Simulation summary

cubic lutetium ruthenium germanide (Lu4Ru7Ge6) (Im-3m), point defect V(Ru)^{×} (4-fold site), 34 atoms per supercell, pure elements as reference | GGA-PBEsol | formation energy 1.46 eV
trigonal PtSeTe (P3m1), point defect Te(Pt)^{×} (site 5 of 5), 45 atoms per supercell, pure elements as reference | r²SCAN (remark: doubtful: it includes the strain energy of another functional's geometry) | formation energy 2.01 eV
La2Au3Cu (Pmm2), neutral Cu-on-Au antisite (next to 3 Au), 24-atom cell, from the pure elements | PET-MAD-S 1.6 (machine-learned potential) | formation energy 0.91 eV
Nb14WFe (P4/mmm), neutral Nb vacancy (site 1 of 5), 32-atom cell, from the pure elements | HSE (remark: doubtful: it includes the strain energy of another functional's geometry) | formation energy 3.17 eV
In3AlAs2Sb2 (P1), neutral In vacancy (site 1 of 3), 32-atom cell, from the pure elements | MACE-MPA-0 (machine-learned potential) | formation energy 1.34 eV
TiPdPb (F-43m), neutral Pb vacancy, 24-atom cell, from the pure elements | PET-OMat-S+D3(BJ) (machine-learned potential) | formation energy 3.04 eV
B-Ta2O5 (C2/c), neutral H interstitial, 28-atom cell, Ta-rich | SCAN (remark: doubtful: it includes the strain energy of another functional's geometry) | formation energy 1.08 eV
trigonal hafnium titanium nitride (HfTiN) (P3m1), point defect Ti(Hf)^{×}, 27 atoms per supercell, pure elements as reference | HSE (remark: doubtful: it includes the strain energy of another functional's geometry) | formation energy -0.18 eV